Simulation summary

Crystal; Space group; Case; Theory; Remark; Result
Al(N(CH3)2) adsorbed on Al-terminated D023-ZrAl3(110); -; -; rev-vdW-DF2; -; "shortest bond from adsorbate Al to surface Al 2.52 Å; closest N(ads)–Al(surf) contact 2.10 Å; Al–N bond distance in the adsorbate 1.98 Å; r_max(C–N), adsorbate-internal bonds 1.49 Å"
AlNTi2; #194; MAX phase, relaxed shear along [2-1-10] on (0001); r2SCAN; -; "strain perpendicular to the slip plane at a shear strain of 1.4% 0.0 %; strain perpendicular to the slip plane at a shear strain of 3.5% 0.1 %; strain perpendicular to the slip plane at a shear strain of 7% 0.6 %; strain perpendicular to the slip plane at a shear strain of 10.5% 1.2 %; strain perpendicular to the slip plane at a shear strain of 12.2% 1.5 %; strain perpendicular to the slip plane at a shear strain of 14% 1.9 %"
intermediate of the gas-phase oxidative addition Rh(EtCp) + SiH2Cl2 → RhH(SiHCl2)(EtCp); -; triplet electronic state, with both the bonds the reaction breaks and those it forms; ωB97X-D3(BJ); -; "entropy with respect to the infinitely separated reactants (298 K, 1 bar) -179.6 J/(mol K); sum of Hirshfeld charges on the atoms of the first reactant 0.24 e; excess of spin-up over spin-down electrons on the first reactant's atoms 1.85"
amorphous In-Ga-O with In:Ga = 2:1; -; "In atom (neighbours O at 2.14, 2.15, 2.15, 2.32 and 2.55 Å; H at 1.74 Å; nearest metal Ga at 3.24 Å; 1.74 Å from the defect) at interstitial H (charge -1; as H on metal; nearest metals In at 1.7 Å, In at 2.7 Å, In at 2.9 Å, In at 3.3 Å and In at 3.4 Å)"; LAK on r2SCAN geometries; "such values missed their lab check, which had only other elements; a learned potential made the glass; usually not the lowest form at this charge; includes a lasting rearrangement of the glass"; "¹¹⁵In NQCC (C_Q) -385 MHz; EFG tensor asymmetry 0.53"
amorphous In-Ga-Zn oxide (In:Ga:Zn = 1:3:6); -; "O atom (bonded to 2 Ga and 1 Zn; 2.88 Å from the defect) at an O vacancy holding one H (charge +1; as H on metal; the missing O was bonded to 1 Ga and 3 Zn; nearest metals Zn at 1.6 Å, Ga at 2.3 Å, Zn at 2.5 Å, Ga at 3.0 Å and Zn at 3.2 Å)"; r2SCAN; "not checked against measurements; a learned potential made the glass; without the cell's charged background, about 0.2 eV higher per unit of positive charge; with the core hole its sign may differ"; "initial-state chemical shift of the O 1s binding energy from its mean in the defect-free film -0.17 eV; O 1s binding energy shift without final-state effects, relative to the same atom in the absence of the defect -0.09 eV"
gaseous Co(EtCp)(HCOO); -; -; ωB97M-V//ωB97X-D3(BJ); a ground state's spin is unsure; lowest-energy spin multiplicity 4
non-crystalline In–Ga–Zn oxide with [In]:[Ga]:[Zn] = 2:1:2; -; "O atom (bonded to 1 In and 3 Zn; 3.07 Å from the defect) at interstitial H (charge -1; as a hydroxyl; nearest metals Zn at 2.6 Å, In at 2.6 Å, In at 2.9 Å, In at 2.9 Å and In at 3.0 Å)"; LAK on r2SCAN geometries; "such values missed their lab check; a learned potential made the glass; it may ionize in a larger cell; metals trap two of the electrons, and in HSE06 such forms are almost never as stable as charge +1"; C_Q (e²qQ/h) of ¹⁷O -2.77 MHz
amorphous Ga-Zn-O with Ga:Zn = 5:1; -; "Ga atom (with a share of the trapped electrons; neighbours O at 1.94, 1.96 and 1.99 Å; nearest metal Zn at 2.49 Å; 2.6 Å from the defect) at interstitial H (charge -1; as a hydroxyl; nearest metals Ga at 2.4 Å, Ga at 2.5 Å, Ga at 2.5 Å, Ga at 2.6 Å and Zn at 2.6 Å)"; HSE06 ΔSCF on r2SCAN geometries; "not checked against measurements; a learned potential made the glass; metals trap two of the electrons; includes a lasting rearrangement of the glass; without the cell's charged background, about 0.2 eV higher per unit of positive charge"; XPS chemical shift ΔEb of the Ga 2p level relative to its mean in the defect-free film -0.30 eV
hydrolysis of the silicon-oxygen (Si-O) bond of the SiO2 model cluster SiF3-OSi(OH)3 in water, promoted by ethanoic acid; -; extra explicit waters: 3, etchant: 1 M, mechanism: associative; ωB97M-V/C-PCM//B3LYP-D4; this method missed its lab check; "ΔG_TS4 relative to the sum of the isolated reactants (Si-O scission, T = 25 °C) 44.5 kJ/mol; free energy of the product complex with respect to the isolated reactants at 25 °C 28.9 kJ/mol"
gas-phase dissociative electron attachment e⁻ + YCl3(NCMe) → YCl2(NCMe)⁻ (rearranged) + Cl; -; NCMe: acetonitrile; CCSD(T)//ωB97X-D3(BJ); not checked against measurements; thermochemical onset at 0 K 1.67 eV
the reaction Hf(NH2)F* → HfF* + NH2* on Hf/N-terminated HfN(100); -; -; harmonic transition-state theory on optB88-vdW//rev-vdW-DF2; the same calculation in rev-vdW-DF2 missed its lab check on barriers; "200 °C forward rate constant, log10(k/s⁻¹) -3.1; 300 °C forward rate constant, log10(k/s⁻¹) -0.4; 400 °C forward rate constant, log10(k/s⁻¹) 1.6; log10 kb (s⁻¹ per site, unit coverages) at 300 °C 11.3"
ordered Mg0.125Zn0.875Se; #216; Sb-on-Zn substitution (Sb(Zn)), ordered alloy, Wyckoff position 4b, coordinated by 4 Se at an average distance of 2.47 Å; DD-RSH-CAM; -; "distance between Sb and its nearest neighbor Se in the +3 charge state 2.52 Å; displacement of Sb from the lattice site in charge state +3 0.02 Å; distance between Sb and its nearest neighbor Se in the +2 charge state 2.64 Å; displacement of Sb from the lattice site in charge state +2 0.00 Å; distance between Sb and its nearest neighbor Se in the +1 charge state 2.68 Å; displacement of Sb from the lattice site in charge state +1 0.16 Å"